At the r2SCAN+U shifted to the HSE06 gap level, triclinic Li₂VF₅·H₂O in #2 shows a n (λ = 589 nm, E at 42° to b) of 1.43, a n(589 nm) at 34° from the a axis of 1.46 and a refractive index at 589 nm at 24° to the c axis of 1.50.
According to r2SCAN shifted to the HSE06 gap, LiLaTh2N4 in Cmcm has a refractive index along the a axis at 589 nm of 3.05, a refractive index n along [010] at λ = 589 nm of 2.90 and a refractive index n_c at 589 nm of 2.71.
According to r2SCAN shifted to the HSE06 gap, tetragonal Ca₈P₅H in #82 has an ordinary refractive index at 589 nm of 3.06 and a refractive index n_c at 589 nm of 3.14.
According to r2SCAN+rVV10 shifted to the HSE06 gap, C12H10O4PbS2 in C2/c has a refractive index n along [010] at λ = 589 nm of 1.89, a refractive index along the a axis at 589 nm of 2.18 and a refractive index n_c at 589 nm of 2.70.
According to r2SCAN+rVV10 shifted to the HSE06 gap, monoclinic C₁₂H₈N₄NiO₂ in #14 has a n(589 nm) at 33° from the a axis of 1.72, a refractive index at 589 nm at 35° to the c axis of 2.00 and a refractive index n along [010] at λ = 589 nm of 2.07.
According to r2SCAN+rVV10 shifted to the HSE06 gap, KLiB2Br8 in R-3 has an ordinary refractive index at 589 nm of 1.87 and a refractive index n_c at 589 nm of 1.86.
According to r2SCAN+rVV10 shifted to the HSE06 gap, triclinic Rb₄Ga₂S₅ (rubidium gallium sulfide) in #2 has a n(589 nm) at 16° from the a axis of 1.99, a n (λ = 589 nm, E at 27° to b) of 2.02 and a refractive index at 589 nm at 32° to the c axis of 2.07.
According to r2SCAN+rVV10 shifted to the HSE06 gap, monoclinic CsAgCu₂S₂ (cesium silver copper sulfide) in #12 has a refractive index n for 589 nm light polarised normal to (001) of 2.13, a refractive index along the a axis at 589 nm of 2.42 and a refractive index n along [010] at λ = 589 nm of 2.49.
At the r2SCAN shifted to the HSE06 gap + SOC level, monoclinic Ba₂Bi₂Si₄O₁₃ in #15 shows a refractive index at 589 nm for light polarized almost perpendicular to the bc plane of 1.87, a refractive index at 589 nm at 6° to the c axis of 1.92 and a refractive index n along [010] at λ = 589 nm of 1.92.
According to r2SCAN+U+rVV10 shifted to the HSE06 gap, monoclinic UTiI₆ (uranium titanium iodide) in #12 has a refractive index at 589 nm at 4° to the c axis of 1.07, a n (λ = 589 nm, E at 30° to b) of 2.21 and a n(589 nm) at 30° from the a axis of 2.22.
According to r2SCAN shifted to the HSE06 gap + SOC, SrZnBiH in P3m1 has an ordinary refractive index at 589 nm of 4.06 and a refractive index n_c at 589 nm of 3.44.
At the r2SCAN+rVV10 shifted to the HSE06 gap level, orthorhombic UTeBr in #59 shows a refractive index along the a axis at 589 nm of 1.79, a refractive index n along [010] at λ = 589 nm of 2.65 and a refractive index n_c at 589 nm of 2.27.
At the r2SCAN shifted to the HSE06 gap level, monoclinic NaScCr₂O₈·2H₂O in #15 shows a refractive index at 589 nm at 21° to the c axis of 1.99, a refractive index n along [010] at λ = 589 nm of 2.04 and a n(589 nm) at 42° from the a axis of 2.11.
At the r2SCAN shifted to the HSE06 gap level, monoclinic Na₃Ca₂US₆ (sodium calcium uranium sulfide) in #12 shows a refractive index n for 589 nm light polarised normal to (001) of 2.16, a refractive index n along [010] at λ = 589 nm of 2.24 and a refractive index along the a axis at 589 nm of 2.24.
At the r2SCAN+rVV10 shifted to the HSE06 gap level, orthorhombic Cs₂TaNiS₄ (cesium tantalum nickel sulfide) in #70 shows a refractive index along the a axis at 589 nm of 2.32, a refractive index n along [010] at λ = 589 nm of 2.08 and a refractive index n_c at 589 nm of 2.04.
According to r2SCAN+rVV10 shifted to the HSE06 gap, monoclinic C₁₀H₂₂N₄S₂ in #14 has a refractive index at 589 nm at 25° to the c axis of 1.59, a refractive index n along [010] at λ = 589 nm of 1.71 and a n(589 nm) at 10° from the a axis of 1.78.
According to r2SCAN+rVV10 shifted to the HSE06 gap, triclinic C₆H₁₀FNO₄ in #2 has a refractive index at 589 nm at 54° to the c axis of 1.53, a refractive index at 589 nm at 37° to the c axis of 1.56 and a n(589 nm) at 19° from the a axis of 1.67.
At the r2SCAN+rVV10 shifted to the HSE06 gap level, monoclinic Cd₂Sn₂As₃P in #5 shows a refractive index at 589 nm at 12° to the c axis of 4.28, a refractive index n along [010] at λ = 589 nm of 4.29 and a n(589 nm) at 15° from the a axis of 4.41.
At the r2SCAN shifted to the HSE06 gap level, monoclinic Rb₃LiPu₂O₆ (rubidium lithium plutonium oxide) in #12 shows an index of refraction at 589 nm almost perpendicular to the ab-plane of 1.82, a n(589 nm) at 5° from the a axis of 2.07 and a refractive index n along [010] at λ = 589 nm of 2.08.
According to r2SCAN+U shifted to the HSE06 gap, rhombohedral Ba₇Ca₂Mn₃V₂O₂₀ in #166 has an ordinary refractive index at 589 nm of 2.06 and a refractive index n_c at 589 nm of 2.16.
At the r2SCAN shifted to the HSE06 gap level, K2Np(BO3)2 in R-3m shows an ordinary refractive index at 589 nm of 1.75 and a refractive index n_c at 589 nm of 1.66.
According to r2SCAN shifted to the HSE06 gap, ScNbNi2Sn2 in R3m has an ordinary refractive index at 589 nm of 5.28 and a refractive index n_c at 589 nm of 4.70.
According to r2SCAN shifted to the HSE06 gap, CsCoIO6 in P312 has an ordinary refractive index at 589 nm of 2.06 and a refractive index n_c at 589 nm of 1.85.
At the r2SCAN+U shifted to the HSE06 gap level, Ba3CeU2O9 in P3m1 shows an ordinary refractive index at 589 nm of 2.15 and a refractive index n_c at 589 nm of 2.09.